* Zr3Pt2CuInSn2(130) (Imm2): DFT-r2SCAN E_surf 1.86 J m-2
* Ni2RuRe3O11F (Amm2): PBE0 magnetic moment per atom 0.11 μB/atom